Simulation summary

Task: estimate the DFT (r2SCAN) result for substitutional gallium on the boron site (Ga_{B}) in tetragonal B2 Fe1 Ir5 Sc2 (space group P4/mbm) (1 in every 8 substituted).
Answer: DOS within ~0.4 eV of EF 0.304 states/eV per atom, spin polarization around the Fermi energy 2.62 %, net magnetic moment of the simulation cell (spin only) 18.25 μ_B and maximum atom-resolved spin moment 3.436 μ_B

Task: estimate the DFT (r2SCAN) result for In4N2PAs (space group Cm).
Answer: DOS within ~0.4 eV of EF 0.090 states/eV per atom

Q: What does hybrid DFT (HSE06) give for ZrCo4Pd (space group F-43m)?
A: The DOS within ~0.4 eV of EF is 0.454 states/eV per atom, the spin polarization around the Fermi energy is -14.27 % and the maximum atom-resolved spin moment is 1.995 μ_B.

Task: estimate the r2SCAN+SOC result for cubic Laves phase TmAl2.
Answer: DOS within ~0.4 eV of EF 1.291 states/eV per atom, maximum atom-resolved spin moment 1.536 μ_B and maximum magnitude of the site-projected orbital moment 1.079 μ_B

Task: estimate the vdW-DF2 result for orthorhombic Ge2 Pb1 Si1 (space group Amm2).
Answer: DOS within ~0.4 eV of EF 0.204 states/eV per atom

Q: What does r2SCAN+rVV10 give for Pt substituting for Ir (next to 8 Ir and 4 Ni) in Ir3Ni4 (space group I4/mmm) (1 in 15)?
A: The DOS within ~0.4 eV of EF is 1.409 states/eV per atom.

Q: What does hybrid DFT (HSE06) give for substitutional silver on the nickel site (Ag_{Ni}) in monoclinic B1 Ni1 Rh2 Y1 (space group P2/m) (1 in every 6 substituted)?
A: The DOS within ~0.4 eV of EF is 0.228 states/eV per atom.

Task: estimate the DFT (r2SCAN) result for C49 HfSi2 (space group Cmcm).
Answer: DOS within ~0.4 eV of EF 0.244 states/eV per atom

Task: estimate the HSE12 result for substitutional sulfur on the nitrogen site (S_{N}) in orthorhombic Fe1 N1 Ti3 (space group Cmcm) (1 in every 6 substituted).
Answer: DOS within ~0.4 eV of EF 0.285 states/eV per atom

Task: estimate the r2SCAN+rVV10 result for the neutral oxygen self-interstitial (O_{i}) in trigonal Co1 Ir1 O6 Pb1 (space group P312) (simulation box of 27 atoms).
Answer: DOS within ~0.4 eV of EF 0.406 states/eV per atom, spin polarization around the Fermi energy -0.82 % and maximum atom-resolved spin moment 0.896 μ_B

Task: estimate the hybrid DFT (HSE06) result for SrY3In2 (space group Pmc21).
Answer: DOS within ~0.4 eV of EF 0.651 states/eV per atom

Q: What does rev-vdW-DF2 give for orthorhombic Hg1 Se1 Sn1 (space group Cmme)?
A: The DOS within ~0.4 eV of EF is 0.170 states/eV per atom.

Q: What does HISS give for triclinic S8 Se2 Ta2 W3 (space group P1) (remark: doubtful: the average over energy may be far from the value at the Fermi level itself, and can even change the other way)?
A: The DOS within ~0.4 eV of EF is 0.156 states/eV per atom.

Task: estimate the DFT (r2SCAN) result for substitutional chlorine on the selenium site (Cl_{Se}) (site 1 of 4) in triclinic ordered PtSe1.6Te0.4 (space group P-1) (1 in every 16 substituted).
Answer: DOS within ~0.4 eV of EF 0.293 states/eV per atom

Q: What does hybrid DFT (HSE06) give for monoclinic Ge1 La1 (space group P2_1/m)?
A: The DOS within ~0.4 eV of EF is 0.605 states/eV per atom.

Task: estimate the TM result for Mg4Y5Zn (space group P4/mmm).
Answer: DOS within ~0.4 eV of EF 1.006 states/eV per atom

Q: What does DFT (r2SCAN) give for substitutional nickel on the palladium site (Ni_{Pd}) (site 3 of 5) in tetragonal Cu1 Pd14 Ta1 (space group P4/mmm) (1 in every 28 substituted)?
A: The DOS within ~0.4 eV of EF is 0.908 states/eV per atom, the spin polarization around the Fermi energy is -7.23 %, the net magnetic moment of the simulation cell (spin only) is 2.122 μ_B and the maximum atom-resolved spin moment is 1.208 μ_B.

Task: estimate the DFT (r2SCAN) result for a neutral C vacancy (next to 2 Ti, 3 V and 1 Zr) in ZrTi2V3C6 (space group P-1) (24-atom cell).
Answer: DOS within ~0.4 eV of EF 0.403 states/eV per atom

Task: estimate the hybrid DFT (HSE06) result for substitutional oxygen on the nitrogen site (O_{N}) in cubic N1 Ni2 W3 (space group P4_132) (1 in every 4 substituted).
Answer: DOS within ~0.4 eV of EF 0.346 states/eV per atom

Q: What does DFT (LDA) give for a neutral silicon vacancy defect (Vac_{Si}) (next to 3 Ge and 1 Si) in rhombohedral ordered Sn0.5Ge0.125Si0.375 (space group R3m) (simulation box of 32 atoms) (remark: doubtful: the average over energy may be far from the value at the Fermi level itself, and can even change the other way)?
A: The DOS within ~0.4 eV of EF is 0.207 states/eV per atom.

Task: estimate the DFT (PBEsol) result for substitutional tantalum on the vanadium site (Ta_{V}) in tetragonal Cr3 V2 (space group I4/mmm) (1 in every 10 substituted).
Answer: DOS within ~0.4 eV of EF 0.754 states/eV per atom

Task: estimate the DFT (r2SCAN) result for Lu3NiGa2Ge3 (space group P-62m).
Answer: DOS within ~0.4 eV of EF 0.430 states/eV per atom

Q: What does MGGAC give for triclinic S1 Zr3 (space group P1)?
A: The DOS within ~0.4 eV of EF is 0.703 states/eV per atom.

Q: What does DFT (r2SCAN) give for a neutral Rh vacancy in TiRh2Al (space group I4/mmm) (32-atom cell)?
A: The DOS within ~0.4 eV of EF is 0.356 states/eV per atom.